First-principles data

crystal, system, functional, remark, result
Mo in place of Co at the interface of CoSi2(001) on Si0.5Ge0.5(001), 1.62×10¹⁴ per cm², HSE, the contact is strongly strained; a lone dopant may differ; an idealized interface; the same calculation in r2SCAN failed its lab check, bulk-to-interface segregation energy ΔE_seg (CoSi₂ bulk reference) -0.18 eV
chalcopyrite MgGeP₂(110) grown on chalcopyrite MgGeAs₂(110), -, HSE, not checked against measurements, hole barrier from MgGeP₂ into MgGeAs₂ -0.51 eV; electron barrier from MgGeAs₂ into MgGeP₂ 0.05 eV
Pm-3m CuAu3(110) on F-43m YNiBi(110), -, r2SCAN+rVV10, -, shortest film–substrate distance 2.50 Å; potential step due to the interface dipole 1.46 eV
cubic RhSi(110)/cubic BP(110) interface, -, r2SCAN+rVV10, this method failed a lab check: work of separation, work per unit area to separate the interface into two free surfaces 2.11 J m⁻²
LaLuO₃–Ba₀.₅Sr₀.₅Zr₀.₇₅Sn₀.₂₅O₃ heterointerface (substrate: Ba₀.₅Sr₀.₅Zr₀.₇₅Sn₀.₂₅O₃(001)), -, a dielectric-dependent hybrid + spin-orbit coupling, this method failed a lab check: barrier for electrons, electron barrier from LaLuO₃ into Ba₀.₅Sr₀.₅Zr₀.₇₅Sn₀.₂₅O₃ -1.510 eV
PdCoO₂/InP(110) stack, -, r²SCAN, -, interface energy per unit area -1.72 J m⁻²
cubic CaTe(100) grown on trigonal MgCl₂(0001), -, r2SCAN+rVV10 with HSE06 band edges, -, hole barrier from CaTe into MgCl₂ 4.45 eV; electron barrier from MgCl₂ into CaTe -0.53 eV
R-3m Ge4As2Te7(0001) on F-43m BN(110), -, r2SCAN+rVV10, -, work per unit area to separate the interface into two free surfaces 0.37 J m⁻²; shortest film–substrate distance 3.30 Å; potential step due to the interface dipole -0.19 eV
"cubic Si(100) grown on tetragonal ZnGeAs₂(100), lattice match 2", -, r2SCAN+rVV10 with HSE06 band edges, this method missed its lab check, hole barrier from Si into ZnGeAs₂ -0.55 eV; electron barrier from ZnGeAs₂ into Si -0.45 eV
HfRu/Si(111) stack, -, r2SCAN with HSE06 band edges, this method failed its lab check, Schottky barrier Φ_n 0.57 eV; Schottky barrier Φ_p 0.54 eV
GaAs–Al₀.₅Ga₀.₅P₀.₈₁₂₅Sb₀.₁₈₇₅ heterointerface (substrate: GaAs(001)), -, HSE06 + spin-orbit coupling, -, electron barrier from GaAs into Al₀.₅Ga₀.₅P₀.₈₁₂₅Sb₀.₁₈₇₅ 0.045 eV; hole barrier from GaAs into Al₀.₅Ga₀.₅P₀.₈₁₂₅Sb₀.₁₈₇₅ 0.278 eV; calculated band gap of GaAs 1.304 eV; calculated band gap of Al₀.₅Ga₀.₅P₀.₈₁₂₅Sb₀.₁₈₇₅ 1.627 eV
NbPd₃/GaP(001) stack, -, r2SCAN with HSE06 band edges, this method failed its lab check, Schottky barrier Φ_n 1.15 eV; Schottky barrier Φ_p 1.09 eV